formula & method & remark & result & observed \\
\hline
Fe(100) contact to ML MoSSe (Se side down) & r2SCAN+rVV10 with HSE06 band edges & this method failed a lab check: a barrier's change between two contacts, against spectra & electron barrier 0.622 eV; hole barrier 1.325 eV & - \\
Si0.53125Ge0.46875/Ge on Si0.21875Ge0.78125(001) & HSE06 with spin–orbit coupling & - & electron barrier from the first layer into the second 0.333 eV; hole barrier from the first layer into the second -0.415 eV; calculated first layer's gap 0.790 eV; calculated second layer's gap 0.708 eV & - \\
bilayer WS2 & r2SCAN+rVV10 & this method failed a lab check: work of separation & work of separation 0.346 J/m² & - \\
GaN covered by a-Sc$_{0.6}$Zr$_{0.4}$O$_{1.46}$N$_{0.16}$ & r2SCAN with hybrid band edges & a learned potential made the glass & hole barrier 0.15 eV & - \\
TaPt$_{3}$ on AlN(0001) & r2SCAN with HSE06 band edges & this method failed its lab check & electron barrier 3.13 eV; hole barrier 2.48 eV & - \\
amorphous Nb0.9Ti0.1O2.45 on GaAs & r2SCAN with hybrid band edges & a learned potential made the glass; this method failed its lab check & electron barrier 0.501 eV; hole barrier 3.669 eV & - \\
GaN covered by a-Sc$_{0.9}$Y$_{0.1}$O$_{1.5}$ & dielectric-dependent PBE0 & a learned potential made the glass & calculated insulator gap 5.959 eV & - \\
crystalline V$_{3}$NbC$_{4}$/a-HfO$_{2}$ interface, with 7 interfacial O atoms per nm² & r2SCAN with HSE06 band edges & a learned potential made the glass; doubtful & hole barrier 3.534 eV & - \\
NiB on AlN(000-1) & DFT-r2SCAN & - & interface energy 1.93 J/m² & - \\
largely disordered Tl3Mg on amorphous ZrO2 with 7 O/nm² between them & DFT-r2SCAN & a learned potential made the glass & work function of the parted electrode 4.228 eV & - \\
P42/mnm MnF2(100) on P63mc AlN(10-10) & r2SCAN+rVV10 & - & work of separation 1.74 J/m²; shortest distance across 1.76 Å; interface dipole 0.48 eV & - \\
orthorhombic BaTiO$_{3}$(100) on top of Mg$_{3}$P$_{2}$(100) & r2SCAN+rVV10 & - & work of separation 0.91 J/m²; shortest distance across 2.02 Å; interface dipole 0.34 eV & - \\
interface of Sr$_{0.5}$Pb$_{0.5}$SnO$_{3}$ with LaAl$_{0.5}$Sc$_{0.5}$O$_{3}$ on a (001) PrScO$_{3}$ substrate & a dielectric-dependent hybrid with spin–orbit coupling & this method failed a lab check: barrier for electrons & electron barrier from the first layer into the second 2.415 eV & - \\
Mo on 3C-SiC(001) & r2SCAN with HSE06 band edges & this method failed its lab check & electron barrier 0.78 eV; hole barrier 1.44 eV & Mo on SiC: Schottky barrier for electrons 1.3 eV (300 K, n-type, highest reported value); Mo on SiC (6H): Schottky barrier for holes 1.6 eV (300 K, p-type, I-V) \\
YSn3 on AlN(10-10) & DFT-r2SCAN & - & interface energy 1.08 J/m² & - \\
Os(10$\bar{1}$1) on top of ScAl$_{3}$N$_{4}$(010) [wurtzite (11-20)] & r2SCAN+rVV10 & this method failed a lab check: work of separation & work of separation 2.71 J/m² & - \\
crystalline V$_{3}$TaN$_{4}$/a-HfO$_{2}$ interface, with 4.5 interfacial O atoms per nm² & DFT-r2SCAN & a learned potential made the glass; this method failed its lab check & effective work function 5.211 eV & - \\
Pt(111)/TiO2-ended cubic perovskite-type SrTiO$_{3}$(001) & r2SCAN+rVV10 & this method failed a lab check: a work of adhesion's change between two substrates & work of separation 1.27 J/m²; work of adhesion (at most twice the metal's surface energy) 1.27 J/m²; contact angle 113 degrees & - \\
La$_{2}$SiO$_{5}$(100) on top of Fe(110) & r2SCAN+rVV10 & an idealized interface; this method failed its lab check & inverse interface capacitance with relaxed ions -1.1 m²/F; added equivalent oxide thickness with relaxed ions -0.4 Å & - \\
Pmn21 Cu3AsS4(110) on 4H SiC(10-10) & r2SCAN+rVV10 with HSE06 band edges & - & valence offset (film less substrate) 0.89 eV; conduction offset (film less substrate) -1.28 eV & - \\
Ni$_{3}$Al on AlN(000$\bar{1}$) & r2SCAN with HSE06 band edges & this method failed its lab check & electron barrier 3.18 eV; hole barrier 2.43 eV & - \\
Fm-3m ThN(111) on Fm-3m PbSe(100) & r2SCAN+rVV10 & this method failed a lab check: work of separation & work of separation 2.13 J/m² & - \\
LaScO3/KNbO3 on NdScO3(001) & a dielectric-dependent hybrid with spin–orbit coupling & this method failed a lab check: barrier for electrons & electron barrier from the first layer into the second -3.156 eV & - \\
amorphous Al0.5La0.5O1.29N0.14 on 4H-SiC & dielectric-dependent PBE0 & a learned potential made the glass & calculated insulator gap 5.157 eV & - \\
Hf2Si on AlGaN2(10-10) & r2SCAN with HSE06 band edges & this method failed its lab check & electron barrier 1.40 eV; hole barrier 2.79 eV & - \\
AgInSe$_{2}$(110)/tetragonal GeO$_{2}$(100) & r2SCAN+rVV10 with HSE06 band edges & - & valence offset (film less substrate) 2.90 eV; conduction offset (film less substrate) 0.03 eV & - \\
Mg on ZnO(000$\bar{1}$) & DFT-r2SCAN & - & interface energy -7.64 J/m² & - \\
hexagonal La(0001) on top of HgI$_{2}$(001) & r2SCAN+rVV10 & this method failed a lab check: work of separation & work of separation 2.11 J/m² & - \\
AgCu$_{2}$PS$_{4}$(110) on top of ScAlN$_{2}$(100) [wurtzite (11-20)] & r2SCAN+rVV10 & - & work of separation 1.15 J/m²; shortest distance across 1.88 Å; interface dipole 1.52 eV & - \\
PbHfO3/SrHfO3 on PrScO3(001) & a dielectric-dependent hybrid with spin–orbit coupling & - & hole barrier from the first layer into the second 1.271 eV; calculated first layer's gap 3.424 eV; calculated second layer's gap 6.371 eV & - \\
Fm-3m NdSe(100) on F-43m ScNiSb(100) & r2SCAN+rVV10 & - & shortest distance across 2.55 Å; interface dipole -1.17 eV & - \\
HfZn2 on β-Ga2O3(-201) & DFT-r2SCAN & - & interface energy -2.38 J/m² & - \\